Calculated properties

When a Si dangling bond (backed by three Si, a centre of the Pb family) near the interface of SiO2 on Si(001) under 1.5% biaxial compression (0.9 Å from interface 1 on the Si side) is calculated with DFT-r2SCAN (remark: one site in one model; shallow levels aren't counted), the ground-state charge state in the p-type limit (E<sub>F</sub> at the Si VBM) is 0.00 e and the stable charge q with the Fermi energy at the bottom of the Si conduction band is -1 e.